{"formula": "HBr on fluorinated α-Al2O3(1-102) with a terminal F coverage of 8.2 nm⁻² and a bridging F coverage of 8.2 nm⁻²", "case": "coverage 0.82 × 10¹⁴ cm⁻², molecular state", "xc": "r2SCAN+rVV10", "remark": "the surface is metastable, as it has a lower form", "shortest adsorbate-surface Br(ads)···F(surf) contact (non-bonded) [Å]": 3.04, "largest Br-H bond length change upon adsorption [Å]": 0.002}